DFT results

initially bare Mo(100), then modified (added F: 10.1 per nm²), recoil ejection of Mo from the surface, kick along the outward normal to the Mo atom, which has 9 Mo-Mo and 2 Mo-F bonds to the surface and lies 1.43 Å below the highest atom, 0.79 nm² cell at 0 K, one trajectory after a recoil of 9.609 eV by r2SCAN molecular dynamics → force pulling the Mo back (at 13.73 fs) 5.99 eV/Å, force pulling the Mo back (at 26.35 fs) 3.02 eV/Å, force pulling the Mo back (at 43.23 fs) 0.52 eV/Å, force pulling the Mo back (at 61.49 fs) 0.81 eV/Å, force pulling the Mo back (at 77.41 fs) 1.46 eV/Å, force pulling the Mo back (at 97.03 fs) 1.63 eV/Å
a shorted capacitor of polar (Pca21) ZrO2 (111) between Ru(0001) electrodes, 6 cation planes thick, hcp Ru strained to fit the film, abrupt single-domain model, polarization counted from cubic fluorite, with 1 O added for each outermost cation at its top interface, polarized away from the top interface by r2SCAN+rVV10 (remark: not checked against measurements) → shift of the top interface's electron barrier from the stoichiometric interface's 0.86 eV
the reaction Al(N(CH3)2)2* + RuF5* → Al(N(CH3)2)2F* + RuF4* on Al/Ru-terminated RuAl(110) by harmonic transition-state theory on r2SCAN+rVV10//rev-vdW-DF2 (remark: the same calculation in rev-vdW-DF2 missed its lab check on barriers; a lower path, on which other bonds change too, may exist; the slab's lower magnetic state isn't used) → log10 of the forward rate constant in s⁻¹ (200 °C, per site at unit coverages) 5.7, log10 of the forward rate constant in s⁻¹ (300 °C, per site at unit coverages) 7.0, log10 of the forward rate constant in s⁻¹ (400 °C, per site at unit coverages) 7.9
WC (P-6m2, No. 187), WC-type, uniaxial strain perpendicular to (0001), lateral lattice parameters fixed by r2SCAN (remark: past the first instability in r2SCAN) → distance between the W-C neighbours that the load stretches most (at 33% tensile strain) 2.526 Å
amorphous Si3N4 with 4.3 NH2 and 4.3 NH per nm², reaction N-H* + InMe3 → N-InMe2* + CH4 (first ligand exchange), cell area 1.16 nm² by r2SCAN+rVV10 (remark: one patch of a glass that a learned potential made) → Hirshfeld charge of the reacting H atom (at the transition state) 0.04 e, Hirshfeld charge of the reacting In atom (at the transition state) 0.53 e, Hirshfeld charge of the reacting C atom (at the transition state) -0.26 e
aminated monoclinic HfO2(001) with 3.8 bridging NH2 and 3.8 bridging OH per nm², band of the bend of OH bonded to two Hf (the lower in wavenumber of 2 such; 3 modes per cell) at the reacting site before the step N-H* + MoO2Cl2 → N-MoO2Cl* + HCl, 1.1 nm² surface cell by rev-vdW-DF2 (remark: not checked against measurements) → infrared intensity (per cell, field normal to the surface) 40 km/mol
amorphous Si2N2O network, reaction Si-O + H2S → Si-SH + H-O of one molecule with one Si-O bond, one 1.63 Å bond screened for low saddle-point and product energies, nearest neighbours 3 O plus 1 N for the attacked Si and 2 Si for the leaving O, whose bond angle is 120° by transition-state theory on r2SCAN+rVV10 (remark: not checked against measurements; a learned potential made the glass; the attacked bond doesn't fully break; no tunnelling or back reaction) → log10 of the prefactor in s⁻¹ (including the zero-point term, 900 °C) 13.0
a-InGaZnO (In:Ga:Zn = 1:4:1), O atom (bonded to 1 In and 2 Ga; 2.98 Å from the defect) at interstitial H (charge -1; as a hydroxyl; nearest metals Ga at 2.3 Å, Ga at 2.5 Å, Ga at 2.5 Å, Ga at 2.9 Å and In at 3.3 Å) by HSE06 on r2SCAN geometries (remark: such values missed their lab check; a learned potential made the glass; metals trap two of the electrons, and in HSE06 such forms are almost never as stable as charge +1; includes a lasting rearrangement of the glass) → quadrupole coupling C_Q of ¹⁷O 5.03 MHz
TiN (Fm-3m), ordered alloy with Co on 1 of 8 Ti sites, neutral Ti7CoN8 cell of symmetry Fm-3m, in tension along [100], other stresses relaxed by r2SCAN → transverse strain (along [010], at 1% tensile strain) -0.2 %, transverse strain (along [010], at 2.5% tensile strain) -0.5 %, transverse strain (along [010], at 5% tensile strain) -0.9 %, transverse strain (along [010], at 7.5% tensile strain) -1.3 %, transverse strain (along [010], at 10% tensile strain) -1.6 %, transverse strain (along [010], at 12.5% tensile strain) -1.9 %
gaseous Ni(PF3)4, 10 Pa in 100 Pa of N2 by unimolecular rate theory on ωB97M(2)//PBE0-D3(BJ) (remark: the same calculation in ωB97M-V missed its lab check on main-group rates) → log10 of an upper bound on the total one-step unimolecular decomposition rate in s⁻¹ (100 °C) -6.4, log10 of an upper bound on the total one-step unimolecular decomposition rate in s⁻¹ (200 °C) -0.8, log10 of an upper bound on the total one-step unimolecular decomposition rate in s⁻¹ (300 °C) 2.8, log10 of an upper bound on the total one-step unimolecular decomposition rate in s⁻¹ (400 °C) 5.3
WSSe homobilayer with atomic sequence Se-W-S-S-W-Se from the bottom, on the sliding pathway from AbA BcB to AbA CaC, under 8 GPa of vertical compressive stress, atomic planes lettered upward, capitals mark anions by rev-vdW-DF2 (remark: not checked against measurements; sensitive to the choice of valence shells) → sliding barrier 61.43 meV per unit cell, sliding barrier per area 6.784 meV/Å², peak interlayer shear stress 1814 MPa
AlAs, Ge substitutional on As (GeAs), +1 charge state with 2 unpaired e⁻, excluding scattering by free carriers by HSE06 (partly with r2SCAN force constants) + T-matrix and Boltzmann transport (remark: the same calculation in r2SCAN missed its lab check on dopants that give free carriers; the defect's scattering is probably a little low; leaves out scattering by the defect's spin or reorientation; rough, as its electronic state depends on the k-points) → threshold defect concentration (lowering the lattice thermal conductivity at 300 K by 10%) 2.5e+18 cm⁻³, threshold defect concentration (lowering the lattice thermal conductivity at 300 K by 50%) 3.4e+19 cm⁻³